Computed values

NbSbO₅ (space group Cc), -0.8% isotropic strain within the (001) plane | MACE-MPA-0 (machine-learned potential) | E(ε) − E(0): 1.106 meV per atom | average in-plane normal stress (+ tensile, − compressive): -1.797 GPa
LuRe₆Sn₆ (space group P6/mmm), +1.2% isotropic strain within the (0001) plane | DFT (PBEsol) (remark: doubtful) | E(ε) − E(0): 6.138 meV per atom
CsGaRe₂O₆ (space group P4/mmm), shear strain of +3.38% between the [100] and [001] directions | MACE-MPA-0 (machine-learned potential) | E(ε) − E(0): 2.285 meV per atom | shear stress τ: 1.560 GPa
Hg₃S₂Se (space group C2), (001)-plane biaxial strain: +2%, cell clamped out of plane | PET-OMAD-S+D3(BJ) (machine-learned potential) | E(ε) − E(0): 4.182 meV per atom | average in-plane normal stress (+ tensile, − compressive): 1.399 GPa
cassiterite (SnO₂), +0.5% isotropic strain within the (001) plane | rigid-ion Morse (force field) | E(ε) − E(0): 0.766 meV per atom | average in-plane normal stress (+ tensile, − compressive): 2.022 GPa
ordered Hf₀.₅Zr₀.₅O₂ (space group I4₁/a), uniaxial strain ∥ [001]: +1.5%, transverse dimensions constant | SevenNet-l3i5 (machine-learned potential) | E(ε) − E(0): 1.888 meV per atom | axial stress under uniaxial loading (tensile positive): 3.387 GPa
NaY₂FeO₆ (space group R-3), uniaxial [0001] strain of -1.5% | PET-OMat-S (machine-learned potential) | E(ε) − E(0): 1.122 meV per atom | axial stress under uniaxial loading (tensile positive): -1.977 GPa
ordered W₀.₅Mo₀.₅S₂, nanosheet, +0.75% in-plane uniaxial strain perpendicular to the shortest lattice vector | GFN1-xTB (tight binding) | E(ε) − E(0): 0.494 meV per atom | uniaxial membrane stress (negative in compression): 0.685 N/m